Calculated properties

According to MACE-MPA-0 (machine-learned potential), ordered Mg0.75Zn0.25O (space group No. 166) has a heat of formation of -2.48 eV per atom. At the DFT-PBEsol level, HfMoS5 (space group Pmn21) shows a heat of formation of -0.60 eV per atom.